{"formula": "TaNi4Ga", "sg": "C2/m", "case": "(010) surface, 7.8 Å film", "xc": "r2SCAN+rVV10", "remark": "doubtful: it includes the strain energy of another functional's geometry", "surface energy γ [J/m^2]": 2.87}
{"formula": "Li8PtO6", "sg": "R-3", "case": "Mn substituting for Li (12-fold site), 12.5% Mn", "xc": "r²SCAN", "total magnetic moment per cell [Bohr magnetons]": 4, "largest local spin magnetic moment μ_spin [Bohr magnetons]": 3.292}
{"formula": "Te2As2S", "sg": "R-3m", "case": "2D sheet, number of layers: 1", "xc": "HSE12s", "computed lowest direct band-gap energy E_dir [eV]": 1.432, "hole eff. mass (directional harmonic avg.) [mₑ]": 0.352}
{"formula": "Na2MnSnSe4", "sg": "P-4", "case": "neutral Na vacancy (site 1 of 2), 32-atom cell, from the pure elements", "xc": "GGA-PBEsol", "E_form [eV]": 2.03}
{"formula": "TiNiAl5", "sg": "Cm", "xc": "DFT-LDA", "D(E) averaged from about 0.4 eV below to about 0.4 eV above EF [states/eV per atom]": 0.534}
{"formula": "high-pressure clinoenstatite (MgSiO3)", "sg": "C2/c", "case": "Bi substituting for Si, 1 in 8", "xc": "HSE", "unit-cell edge length a [Å]": 9.624, "cell length b [Å]": 8.974, "lattice constant c [Å]": 5.167, "average nearest-neighbor distance at the 4-coordinate dopant site [Å]": 2.078, "per-atom volume change ΔV/V0 [%]": 5.956}
{"formula": "Pt2PdF9", "sg": "P321", "case": "neutral Pt monovacancy, 36-atom supercell", "xc": "SG4", "remark": "doubtful: a missing or small moment may come from starting with too little spin, or none", "D(E) averaged from about 0.4 eV below to about 0.4 eV above EF [states/eV per atom]": 0.520}
{"formula": "ScTi7Ni4", "sg": "Imma", "case": "middle pair", "xc": "r2SCAN+rVV10", "D(E) averaged from about 0.4 eV below to about 0.4 eV above EF [states/eV per atom]": 1.072, "binding energy Eb of the defect pair (negative for attraction) [eV]": 0.055}
{"formula": "Fe3Ni2", "sg": "Pmna", "case": "(001) slab, 11.3 Å thick layer", "xc": "r²SCAN", "D(E) averaged from about 0.2 eV below to about 0.2 eV above EF [states/eV per atom]": 0.686, "degree of spin polarisation around EF [%]": -61.74, "largest local spin magnetic moment μ_spin [Bohr magnetons]": 3.000}
{"formula": "CaCo4In6", "sg": "I-42m", "case": "(100) slab, 9.9 Å thick layer", "xc": "SevenNet-l3i5 (machine-learned potential)", "surface energy γ [J/m^2]": 0.93}
{"formula": "Rb2PdF6", "sg": "Fm-3m", "case": "(111) surface, 14.8 Å film", "xc": "r2SCAN+D3(BJ)-ATM", "conduction band minimum below the vacuum level [eV]": 4.59}
{"formula": "Sc8BiSb3S4", "sg": "Fmm2", "xc": "r2SCAN+SOC", "remark": "doubtful: it includes the strain energy of another functional's geometry", "formation energy [eV per atom]": -1.52}
{"formula": "Zr2RhNiCu2In2", "sg": "P-4m2", "case": "neutral Zr monovacancy, 32-atom supercell", "xc": "r²SCAN", "D(E) averaged from about 0.4 eV below to about 0.4 eV above EF [states/eV per atom]": 0.590}
{"formula": "niobium nitride", "sg": "P-62m", "case": "neutral interstitial N, 36-atom supercell", "xc": "r²SCAN", "maximum host-atom displacement [Å]": 0.093}
{"formula": "GeSi5", "sg": "C2", "case": "neutral Si-on-Ge antisite, 48-atom cell, Ge-rich", "xc": "GGA-PBEsol", "E_form [eV]": -0.04}
{"formula": "SrMgAlSn2", "sg": "I-4m2", "case": "Sn-site Sb, 1 of 10 replaced", "xc": "HSE", "D(E) averaged from about 0.4 eV below to about 0.4 eV above EF [states/eV per atom]": 0.287}
{"formula": "BaPt2In", "sg": "P63/mmc", "xc": "optPBE-vdW", "remark": "doubtful", "D(E) averaged from about 0.2 eV below to about 0.2 eV above EF [states/eV per atom]": 0.408}
{"formula": "L12-ordered Au3Cu", "case": "Cu-site Al, 1 of 8 replaced", "xc": "HSE", "D(E) averaged from about 0.4 eV below to about 0.4 eV above EF [states/eV per atom]": 0.251}
{"formula": "Ca2Pt2Pd2P3", "sg": "I-4m2", "case": "neutral Ca-on-Pt antisite, 36-atom cell, from the pure elements", "xc": "r²SCAN", "E_form [eV]": 1.11}
{"formula": "Y3AuAl3Ge2", "sg": "P-62m", "case": "(10-10) slab, 6.0 Å thick layer", "xc": "r2SCAN+SOC", "work function φ [eV]": 2.95}
{"formula": "Li2RaGeTeSe3", "sg": "Cm", "xc": "PET-MAD-S 1.6 (machine-learned potential)", "Hill shear modulus [GPa]": 12.32, "isotropic Young's modulus in the Voigt–Reuss–Hill (VRH) scheme [GPa]": 32.41, "frequency of the highest optical mode at Γ in the computed cell [1/cm]": 310.6, "ΔE_mix vs. I-42m Li2RaGeSe4 and I-42m Li2RaGeTe4 [meV per atom]": 10.30, "ν (Hill average)": 0.315, "polycrystalline P-wave velocity [km/s]": 3.068}
{"formula": "Y4In2O9", "sg": "Cm", "xc": "HSE", "remark": "doubtful: it includes the strain energy of another functional's geometry", "ΔE_mix vs. C2/m Y2O3 and C2/m In2O3 [meV per atom]": 33.27}
{"formula": "RbTlAu2I4", "sg": "I222", "case": "(001) slab, 13.0 Å thick layer", "xc": "HSE", "surface energy γ [J/m^2]": 0.05}
{"formula": "VTaGe", "sg": "P-62m", "xc": "optPBE-vdW", "formation energy [eV per atom]": -0.29}
{"formula": "Zr2TiAl3", "sg": "P63/mmc", "case": "neutral Al antisite on the Ti site, 36-atom supercell", "xc": "r²SCAN", "D(E) averaged from about 0.4 eV below to about 0.4 eV above EF [states/eV per atom]": 0.726}
{"formula": "AgAl3", "sg": "P4/nmm", "case": "(100) surface, 7.2 Å film", "xc": "TM", "remark": "doubtful", "D(E) averaged from about 0.2 eV below to about 0.2 eV above EF [states/eV per atom]": 0.458}
{"formula": "ordered Zn0.75Cd0.25O2", "sg": "R-3", "xc": "HSE", "hole eff. mass (directional harmonic avg.) [mₑ]": 1.153, "ΔE_mix vs. Pa-3 ZnO2 and Pa-3 CdO2 [meV per atom]": 22.10}
{"formula": "NbNi2Al", "sg": "P63/mmc", "case": "Al-site Zn, 1 of 8 replaced", "xc": "GGA-PBEsol", "ΔE_sub [eV]": 0.91}
{"formula": "Mg3ZrAu2", "sg": "Pmc21", "case": "(110) slab, 8.1 Å thick layer", "xc": "PET-OMAD-S (machine-learned potential)", "surface energy γ [J/m^2]": 1.27}
{"formula": "La6CoZn2", "sg": "P-62m", "case": "Cu substituting for Zn, 1 in 6", "xc": "OFR2", "remark": "doubtful: it includes the strain energy of another functional's geometry", "ΔE_sub [eV]": 0.43}
{"formula": "LaNiCuSi2", "sg": "I-4m2", "case": "(100) surface, 8.2 Å film", "xc": "PET-MAD-S 1.6 (machine-learned potential)", "surface energy γ [J/m^2]": 1.45}
{"formula": "HfSHBr", "case": "Ta substituting for Hf in a sheet, 1 in 9", "xc": "r²SCAN", "unit-cell edge length a [Å]": 3.509, "out-of-plane distance between the outermost atoms [Å]": 3.549, "average nearest-neighbor distance at the 3-coordinate dopant site [Å]": 1.987, "change in the in-plane area per atom [%]": -0.748}